Computed values

CH3-terminated a-SiO2 (a proxy for SiOCH, with Si-CH3 and OH coverages of 2.8 and 1.4 nm⁻², respectively) holding the species formed in O-H* + MoO2Br2 → O-MoO2Br* + HBr, reaction MoO2Br* + H2 → MoHOBr(OH)*, in-plane cell area 1.45 nm², pressure of the gas 10 Pa by transition-state theory on HSE06-D3(BJ)//r2SCAN+rVV10 (remark: not checked against measurements; one patch of a glass that a learned potential made; the slab may have a lower form; with estimated vibrations) => log10 of the rate constant of the reaction from the adsorbed state in s⁻¹ (250 °C) -5.2
gaseous Al2(C12H26N2O2)2(Me)2 (C12H26N2O2 has SMILES CN(C)CCN(CC(C)(C)[O-])CC(C)(C)[O-]), from the crystal with space group P21/c, 2 formula units per primitive cell by rev-vdW-DF2 => dipole moment 0.00 D, mean Al-O bond length 1.848 Å, mean Al-C bond length 1.986 Å, mean Al-N bond length 2.293 Å
diamond cubic silicon, Ge–Zn defect pair (Ge_Si–Zn_Si), charge 0, spin 1, about Cs symmetry, nucleus: Zn with 3 Si at 2.33 to 2.44 Å and 1 Ge at 2.50 Å, part of the defect, 2.5 Å from the atom with the most spin by DD-PBE0 on HSE06 geometries (remark: the ground state is unsure; the isotropic part lacks core polarization) => isotropic ⁶⁷Zn hyperfine coupling a -11.5 MHz, axial ⁶⁷Zn hyperfine coupling b (A∥ = a + 2b) -4.35 MHz
hydrogenated amorphous silicon carbide (SiC:H) with 42% H (modelled as Si40C44H60), reaction Si-H + HF → Si-F + H2 of one molecule with one Si-H bond, at one 1.5 Å bond picked for a low product, with the attacked Si bonded to 1 H and 3 C, and the leaving H to 1 Si by transition-state theory on r2SCAN+rVV10 (remark: not checked against measurements; the glass is a bond-switching model; no tunnelling or back reaction) => log10 of the prefactor in s⁻¹ (including the zero-point term, 25 °C) 13.4, log10 of the rate constant in s⁻¹ (once the molecule is beside the bond, 400 °C) 1.6, log10 of the rate per bond in s⁻¹ (in equilibrium with the gas at 1 bar, 400 °C) -1.6, log10 of the prefactor in s⁻¹ (including the zero-point term, 400 °C) 12.7, log10 of the rate constant in s⁻¹ (once the molecule is beside the bond, 900 °C) 6.1, log10 of the rate per bond in s⁻¹ (in equilibrium with the gas at 1 bar, 900 °C) 1.7
V_O in low-density a-InGaZnO4 (5.24 g/cm³), number of atoms: 168, sample index: 7 by HISS (remark: a learned potential made the glass; not checked against measurements; corrected for the glass's own relaxation; a lower path may be missing) => long-range migration barrier from the deepest site (charge +2) 1.53 eV
the reaction 2/11 Ir(s) + Zn(C2H5)2(g) → 1/11 Ir2Zn11(s) + 3/2 C(s) + 5/2 CH4(g) by RPBE//rev-vdW-DF2 (remark: this method missed its lab check, putting depositions too far uphill) => electronic reaction energy -2.07 eV, reaction free energy with each gas at 1 bar (200 °C) -2.83 eV, reaction free energy with each gas at 1 bar (300 °C) -2.97 eV, reaction free energy with each gas at 1 bar (400 °C) -3.11 eV
2H-tungsten diselenide, Si dopant on a Se site by r2SCAN+rVV10 with HSE06 band edges (remark: such peaks were too low in GaN) => emission peak if radiative (electron capture at charge 0) 0.72 eV
CHC adlayer/TiSi(210) (Si-terminated, b < c < a), 0.97 nm² surface supercell by rev-vdW-DF2 => work function (1.0 per nm²) 4.51 eV, mean Bader charge per adsorbate (1.0 per nm²) -2.01 e, work function (2.1 per nm²) 4.43 eV, mean Bader charge per adsorbate (2.1 per nm²) -2.02 e, work function (3.1 per nm²) 4.35 eV, mean Bader charge per adsorbate (3.1 per nm²) -2.03 e